First-principles data

crystal, case, functional, remark, angle of the motion from the c axis (for the defect's Al) [degrees]
ZnO, "aluminum incorporated on the zinc sublattice, charge +1, C3v symmetry, local vibrational mode: the 5th highest of 5, in a phonon gap", DFT-r2SCAN, -, 11
hexagonal La2O3, "silicon-aluminum pair (Si_La–Al_La), charge -1, C1 symmetry, local vibrational mode: the 6th highest of 7, mainly a stretch of O-Al", DFT-r2SCAN, the structure may be metastable in r2SCAN, 15